Computed values

At the r2SCAN+rVV10 level, a surface Mo atom (bonded to 10 Mo, and to O of the adsorbate; 0.1 Å above the adsorbate-free surface's top heavy atom) beside intact adsorbed COS on pristine Mo(110) (coverage 0.89 per nm²) (remark: partly dissociated, with a bond stretched by over 18%; at best metastable, as a reacted form is lower) shows a smallest bond length d(Mo–Mo) of 2.61 Å, a maximum bond distance r_max(Mo–Mo) of 3.22 Å and a length of the Mo-O bond to the adsorbed species of 2.13 Å.